{"compound": "V4NiGaC2", "space_group": "#187", "method": "HSE06", "bulk modulus [GPa]": 220}
{"compound": "LaCuGa6", "space_group": "#123", "method": "PBEsol", "bulk modulus [GPa]": 84}
{"compound": "Mg6Al2N", "space_group": "Fm-3m", "method": "PBEsol", "bulk modulus [GPa]": 56}
{"compound": "MgTiRhGa", "space_group": "#216", "method": "PET-OMAD-S+D3(BJ) (machine-learned potential)", "bulk modulus [GPa]": 145}
{"compound": "Li4CuNI2", "space_group": "#71", "method": "PET-MAD-S 1.6 (machine-learned potential)", "bulk modulus [GPa]": 32}
{"compound": "LiMgRhH6", "space_group": "#216", "method": "PBEsol", "bulk modulus [GPa]": 59}
{"compound": "AgCuCdSnSe3S", "space_group": "#1", "method": "PET-OMat-S (machine-learned potential)", "bulk modulus [GPa]": 50}
{"compound": "Ba2PdCuAl6", "space_group": "#166", "method": "PET-OMat-S (machine-learned potential)", "bulk modulus [GPa]": 61}